When gaseous Rh(Me-amd)(C2H4)2⁻ (doublet, anion of: (N,N'-dimethylacetamidinato)bis(ethylene)rhodium) is calculated with ωB97X-D3(BJ), the largest C2H4-Rh-N angle is 113 degrees and the N-Rh-N angle is 58 degrees.